Simulation summary

compound, system, functional, remark, result
N2H4 adsorbate on a clean GaAs(110) substrate, "adsorbed without dissociation, 0.74/nm²", rev-vdW-DF2//r2SCAN+rVV10, the same calculation in r2SCAN+rVV10 missed its lab check, adsorbate binding energy Eb (more negative = stronger binding) -1.25 eV
NO adsorbed on Rh(111) precovered with 3.0 PF3 per nm², 1.01 nm² cell, optB88-vdW//rev-vdW-DF2, the same calculation in rev-vdW-DF2 missed its lab check on clean surfaces, adsorption energy ΔE_ads (exothermic negative) -2.60 eV; shift in adsorption energy vs. the clean surface (positive if weaker) 0.00 eV
N2 on clean Pt(111), "adsorbed without dissociation, 0.94/nm²", r2SCAN+rVV10, this method missed its lab check, adsorbate binding energy Eb (more negative = stronger binding) -0.38 eV
"acetic acid adsorbed on TiN(111), with a full layer of F in the places of the next N", "adsorbed without dissociation, 1.08/nm²", rev-vdW-DF2, not checked against measurements; an idealized termination, adsorbate binding energy Eb (more negative = stronger binding) -0.26 eV